Calculated properties

Task: estimate the DFT (r2SCAN) result for CrRu6Ir2 in C2/m.
Answer: avg. Bader charge (Cr) 0.91 e, avg. Bader charge (Ru) 0.02 e and avg. Bader charge (Ir) -0.52 e